DFT results

Q: What does r²SCAN+rVV10 give for one adsorbed titanium atom at a step with a triangular microfacet (B type) on the (111) surface of gold (remark: a lower site may have been missed; the adatom is metastable, as it's lower once it enters or rearranges the surface)?
A: The distance to the nearest Au atom (at the step's foot) is 2.59 Å, the Bader charge (at the step's foot) is 1.42 e and the magnitude of its Hirshfeld spin moment (at the step's foot) is 1.40 μB.

Task: estimate the DD-PBE0 on r²SCAN geometries result for an interstitial Rh atom in phosphosilicate glass with P/Si ratio 1/8 (charge +2, Fermi level at mid-gap, mean over cells' lowest sites) (remark: not checked against measurements; the glass is a bond-switching model).
Answer: solution energy (against a free Rh atom) -0.70 eV

Task: estimate the r²SCAN+rVV10 result for the reaction TiCl3* → TiCl2* + Cl* (further dissociation; following TiCl4 → TiCl3* + Cl*; the grafted Ti is bonded to two O of the surface) on unpassivated monoclinic HfO$_2$($\bar{1}$11) surface (1.31 nm² cell).
Answer: zero-point correction to the activation barrier -0.01 eV and zero-point correction to the reaction energy 0.00 eV

Task: estimate the ωB97M-V/SMD//B3LYP-D4 result for the aqueous cleavage of the Si-O bond of Si(OH)3-OAs(OH)2 (a cluster model of arsenic-doped oxide) by HF with HCl (3 further explicit waters, etchant at 1 mol/L, its parts already together, associative path) (remark: this method missed its lab check).
Answer: Gibbs energy of the product complex relative to the separated reactants (25 °C) -12.6 kJ/mol

Task: estimate the DFT-PBEsol result for a lone Sn adatom at a square-microfaceted A step on Re(0001) (remark: the same calculation in r2SCAN+rVV10 missed its lab check on barriers).
Answer: hopping barrier on the upper terrace 0.031 eV, hopping barrier along the step's foot 0.580 eV, barrier for descending the step by a hop, from its upper edge 0.230 eV, Ehrlich-Schwoebel barrier by a hop (descent saddle less terrace saddle) 0.307 eV, barrier for descending the step by exchange, from its upper edge 0.614 eV and Ehrlich-Schwoebel barrier by exchange (descent saddle less terrace saddle) 0.692 eV

Q: What does DFT (LDA) give for a perovskite cell of 8 CaTiO$_3$ units with 1 of its titanium atoms replaced by carbon (stress-free, space group P1, pseudocubic axes a ≤ b ≤ c, single domain at 0 K and fixed strain) (remark: the same calculation in r2SCAN+rVV10 missed its lab check; the cell is polar, so this may be a frozen ferroelectric's response; r2SCAN+rVV10 overestimates undoped CaTiO3's permittivity)?
A: The lowest principal static permittivity is 58.8, the middle principal static permittivity is 72.5 and the highest principal static permittivity is 95.8.

Task: estimate the DFT-PBEsol result for monoclinic P21/c Hf$_{0.5}$Zr$_{0.5}$O$_2$ co-doped with Mg (3.12%) and Ta (6.25%) on the cation sublattice (stress-free, one quasi-random Zr15Hf14Ta2MgO64 cell) (remark: not checked against measurements).
Answer: mean optical permittivity 5.15

Task: estimate the r²SCAN+rVV10 result for an isolated slab with 6 metal-atom layers built from bulk P42/nmc ZrO$_2$ in the (110) orientation (indexed on a 3.6 × 3.6 × 5.2 Å cell, 2×1 cell, bare, held to its symmetry) (remark: not checked against measurements; keeps its phase only while its symmetry is held).
Answer: energy above the lowest structure found for this film 132 meV per cation

Task: estimate the rev-vdW-DF2 result for the band of the skeletal bend at Hf bonded to three N and S (mixed with the skeletal bend at N bonded to two C and Hf; torsion of CH3 bonded to N; one mode per cell) at the reacting site after the step S-H* + Hf(NMe2)4 → S-Hf(NMe2)3* + HNMe2 on fully passivated Ge(100)-2×1 with one SH on each dimer atom along one side of the row and one H on each along the other (1.3 nm² cell) (remark: not checked against measurements; the product may have lower forms).
Answer: infrared intensity (per cell, field normal to the surface) 16 km/mol

Q: What does r²SCAN on HSE06 geometries give for a substitutional Re impurity at the Ti site in tetragonal strontium titanate (charge +2, spin 1/2, about C1 symmetry, nucleus: O with 1 Re at 1.96 Å, 1 Ti at 1.99 Å and 2 Sr at 2.73 to 2.80 Å, 1.96 Å from the atom with the most spin) (remark: some of the distortion may be the host's own; in a test radical the isotropic part was over 25% off the all-electron value)?
A: The isotropic ¹⁷O hyperfine coupling a is -5.59 MHz and the axial ¹⁷O hyperfine coupling b (A∥ = a + 2b) is -7.96 MHz.

Task: estimate the r²SCAN+rVV10 result for the band of the W-O stretch of O bonded to Ga and W (mixed with the Ga-O stretch of O bonded to Ga and W; one mode per cell) at the reacting site before the step O-H* + O-WF5* → (O)2WF4* + HF (earlier: WF6 binds at O-H and loses F as HF) on amorphous InGaZnO4 with 6.9 OH per nm² (1.2 nm² cell) (remark: one small patch, and a learned potential made the glass).
Answer: mean length of the stretching bonds 1.797 Å, Cartesian force constant between the bond's two atoms (along the bond) 29.9 eV/Å² and share of the named motion in the band 69 %

Q: What does BEEF-vdW on rev-vdW-DF2 geometries give for an ordered monolayer of the phosphonic acid C12H11O3P (R-PO(OH)2 → RPO3H* + H*, R = biphenyl-4-yl, H* on a surface anion) on clean wz-ZnO(10$\bar{1}$0) surface (2.39 molecules per nm², 2 per cell) (remark: not checked against measurements; protons moved, so the layer isn't quite the equation's product)?
A: The reaction energy per molecule (from the uncoated surface and the gas, negative if favourable) is -3.43 eV.

Q: What does HSE06 on r²SCAN geometries give for In$_2$O$_3$ in the Ia-3 structure with 2.08% substitution of O by Br (9.5×10²⁰ cm⁻³) (periodic array of neutral dopants, at the undoped r2SCAN lattice, no spin-orbit coupling) (remark: not checked against measurements)?
A: The Fermi level above the conduction band edge (undoped host with as many electrons in jellium) is 1.230 eV.

Task: estimate the transition-state theory on rev-vdW-DF2//r²SCAN+rVV10 result for the etch step (*Si)2(*SiCl)CCl + HCl(g) → (*Si)2CHCl + *SiCl2 (HCl breaking the C-Si dimer bond; C in place of the reacting Si atom) on Si(100)-(2×1):Cl with one Cl per dimer atom (1.18 nm² cell) (remark: r2SCAN+rVV10 missed its lab check on barriers; a lower path may exist).
Answer: log10 of the rate of crossing the barrier in s⁻¹ (from the gas at 1 Torr, per free site, 25 °C) -22.4, log10 of the rate of crossing the barrier in s⁻¹ (from the gas at 1 Torr, per free site, 250 °C) -11.4, log10 of the rate of crossing the barrier in s⁻¹ (from the gas at 1 Torr, per free site, 600 °C) -5.4 and log10 of the rate constant of crossing the barrier in s⁻¹ (from the adsorbed state, 25 °C) -15.9

Q: What does optB86b-vdW on r²SCAN geometries give for K diffusing by the vacancy mechanism in vanadium aluminum carbide [P6$_3$/mmc, #194] (on Al's site, paired with a vacancy of Al) (remark: the same calculation in r2SCAN missed its lab check)?
A: The activation energy of diffusion at a fixed vacancy concentration is 0.28 eV.

Q: What does HISS give for a Si vacancy near the interface of SiO2 on Si(111) (0.9 Å into the Si from interface 1, at a site bonded to 1 O + 3 Si) (remark: one site in one model; includes a wider rearrangement of the stack; the carrier is trapped on other atoms nearby; its rebonding leaves an atom further out short of a bond; a broken-symmetry spin state; the same calculation in HSE06 missed its lab check)?
A: The effective correlation energy U (charge -1) is 0.76 eV.

Task: estimate the optB88-vdW//rev-vdW-DF2 result for an adlayer of RuCp on Al/Ru-terminated RuAl(110) (1.77 nm² cell) (remark: not checked against measurements).
Answer: mean formation energy per adsorbate (3.9 per nm², against Ru(s), CH4(g) and H2(g)) 5.23 eV

Task: estimate the DFT-r2SCAN result for an interstitial Zr impurity in hydrogenated silicon carbonitride dielectric (amorphous SiCN:H, [H] = 39 at.%) (charge 0, mean over cells) (remark: the glass is a bond-switching model).
Answer: Bader charge of Zr (at the start of migration) 2.19 e, net spin moment (at the start of migration) 0.0 μB, distance from Zr to its nearest atom (at the start of migration) 1.93 Å and strain energy of the glass (at the start of migration) 9.22 eV

Task: estimate the transition-state theory on r²SCAN+rVV10 result for the reaction Si-Si + H2S → Si-SH + H-Si of one molecule with one Si-Si bond in a-Si:H with 10 at.% H (H$_{12}$Si$_{108}$ model) (at one 2.35 Å bond picked for a low transition state, with the attacked Si bonded to 4 Si, and the leaving Si to 4 Si at angles of 99°, 104° and 119° to the bond) (remark: not checked against measurements; a learned potential made the glass; some cells of the glass have a lower form; the highest of 2 saddles; no tunnelling or back reaction).
Answer: log10 of the rate per bond in s⁻¹ (in equilibrium with the gas at 1 bar, 400 °C) 2.1 and log10 of the rate per bond in s⁻¹ (in equilibrium with the gas at 1 bar, 900 °C) 3.7

Q: What does r²SCAN molecular dynamics give for the recoil ejection of AlCl2 from the surface of (111)-oriented aluminum with 7.3 × 10¹⁴ chlorine atoms/cm² added to its bare surface (kick along the outward normal to the group AlCl2 as a whole, which has 2 Al-Cl bonds to the surface and whose Al lies 2.07 Å below the highest atom, 0.83 nm² cell at 0 K, one trajectory after a recoil of 6.847 eV, the departing fragment being the kicked atoms with any ligands that hung on them, less any that have broken away) (remark: the fragment may still share charge with the slab where its flight was stopped)?
A: The kinetic energy of the departing fragment along the normal (at 14.95 fs) is 6.13 eV, the kinetic energy of the departing fragment along the normal (at 29.46 fs) is 4.82 eV, the kinetic energy of the departing fragment along the normal (at 48.85 fs) is 3.11 eV, the kinetic energy of the departing fragment along the normal (at 71.98 fs) is 1.46 eV and the kinetic energy of the departing fragment along the normal (at 113.08 fs) is 0.42 eV.

Task: estimate the DFT-PBEsol result for the band of the C-C stretch of CH bonded to two C and Pt (mixed with the bend of CH bonded to two C and Pt; C-C stretch of CH3 bonded to C; the 3rd highest in wavenumber of 3 such; one mode per cell) at the reacting site after the step Pt(MeCp)Me3 → Pt(MeCp)Me2* + Me* on Ru(0001) covered by a quarter monolayer of hcp-hollow O in a (2×2) structure (1.0 nm² cell) (remark: such values missed their lab check in r2SCAN+rVV10; the product may have lower forms).
Answer: harmonic wavenumber 1232 cm-1

Q: What does PW6B95-D3(BJ)//ωB97X-D3(BJ) give for the gas-phase ligand exchange Cu(acac)2 + SiH(CH3)3 → CuH(acac) + Si(CH3)3(OC(CH3)(CHC(CH3)(O))) (acac: acetylacetonate) (remark: not checked against measurements; the saddle lies below the separated products)?
A: The activation enthalpy at 298 K (from separated reactants, doublet path) is 86.2 kJ/mol.

Task: estimate the transition-state theory on r²SCAN+rVV10 result for the reaction F* + BF2* → BF3 (ligand's removal by a reducing agent's fragment; following BF3 → BF2* + F*; the grafted B is bonded to one Pt of the surface) on bare Pt(111) facet (1.07 nm² cell) (remark: not checked against measurements; its electronic state is in doubt; the saddle may be that of another motion).
Answer: log10 of the rate constant of crossing the barrier in s⁻¹ (100 °C) 10.5, log10 of the rate constant of crossing the barrier in s⁻¹ (200 °C) 10.9, log10 of the rate constant of crossing the barrier in s⁻¹ (300 °C) 11.1 and log10 of the rate constant of crossing the barrier in s⁻¹ (400 °C) 11.3

Task: estimate the r²SCAN-D4//ωB97X-D3(BJ) result for the gas-phase dissociative ionization e⁻ + V(NtBu)F3 → VF3 + NtBu⁺ (rearranged) + 2 e⁻ (remark: not checked against measurements; the double hybrid and the other functionals disagree).
Answer: thermochemical threshold energy at 0 K 10.10 eV